Ag3 Ga2 Sn1 (space group Cmcm) was studied in DFT (r2SCAN), where its per-atom electron population of the occupied Ag(4d) states equals 9.7, its centroid of the occupied Ag 4d PDOS (E<sub>F</sub> = 0) equals -5.30 eV, its per-atom electron population of the occupied Ga(4s) states equals 1.4, its centroid of the occupied Ga 4s PDOS (E<sub>F</sub> = 0) equals -5.94 eV, its per-atom electron population of the occupied Ga(4p) states equals 2.2 and its centroid of the occupied Ga 4p PDOS (E<sub>F</sub> = 0) equals -3.36 eV.
Within DFT (r2SCAN), TiCo4Al3 (space group I4/mmm) is found to have a titanium 3d density of states at the Fermi energy per eV per titanium atom of 0.34, a cobalt 3d density of states at the Fermi energy per eV per cobalt atom of 0.26 and an aluminum 3p density of states at the Fermi energy per eV per aluminum atom of 0.12.
B3 Eu1 H12 (space group Fm-3c) was studied in DFT (r2SCAN), where its formation energy from the elements equals -0.23 eV atom⁻¹.
Fe1 Sb1 Te1 (space group Pmn2<sub>1</sub>) was studied in DFT (r2SCAN), where its per-atom electron population of the occupied Te(5s) states equals 1.8, its centroid of the occupied Te 5s PDOS (E<sub>F</sub> = 0) equals -12.22 eV, its per-atom electron population of the occupied Te(5p) states equals 4.2 and its centroid of the occupied Te 5p PDOS (E<sub>F</sub> = 0) equals -4.02 eV.
Within DFT (r2SCAN), EuNi9Si2 (space group I41/amd) is found to have a ρλ product along the least favorable axis of 16.7 ×10⁻¹⁶ Ω m² and a degree of transport spin polarisation of -25 %.
Au13 Mg3 (space group P4mm) was studied in DFT (r2SCAN), where its unscreened Drude plasma frequency ħω_p equals 6.27 eV, its minimum Drude plasma frequency over polarization directions equals 5.27 eV, its localized surface plasmon resonance quality factor −ε<sub>1</sub>/ε<sub>2</sub> at 633 nm equals 2.6, its percentage of solar radiation absorbed by an opaque slab equals 21 %, its visible light transmittance of a 10 nm film equals 46 % and its hyperbolic window width equals 0.00 eV.
Within r²SCAN+U, Mg1 Mn2 O6 W1 (space group P2<sub>1</sub>/c) is found to have an abs(m<sub>spin</sub>) on Mn (SOC) of 4.19 μB.
Ag2 Hf1 Pd9 (space group P4/mmm) was studied in DFT (r2SCAN), where its DOS at the Fermi level equals 0.73 per eV per atom.
Bi1 Ca1 F1 Se2 (space group P4/nmm) was studied in r²SCAN+rVV10, where its distance between the nearest calcium and fluorine atoms equals 2.38 angstrom and its distance between the nearest bismuth and selenium atoms equals 2.63 angstrom.
Within DFT (r2SCAN), La3Au4Ge4 (space group Immm) is found to have an average Bader volume of La of 22.6 Å^3, an average Bader volume of Au of 24.8 Å^3 and an average Bader volume of Ge of 20.6 Å^3.
Al1 As1 V6 (space group Pm-3) was studied in DFT (r2SCAN), where its spectral position of the reflectivity minimum equals 550 nm and its dip reflectance equals 58 %.
Ac1 Br1 Te1 (space group Pnma) was studied in r²SCAN+rVV10, where its EFG V<sub>zz</sub> (Ac) equals 2.21 ×10²¹ V/m², its EFG asymmetry parameter η at the Ac site equals 0.45, its EFG V<sub>zz</sub> (Te) equals -8.14 ×10²¹ V/m², its EFG asymmetry parameter η at the Te site equals 0.06, its EFG V<sub>zz</sub> (Br) equals 7.96 ×10²¹ V/m² and its EFG asymmetry parameter η at the Br site equals 0.19.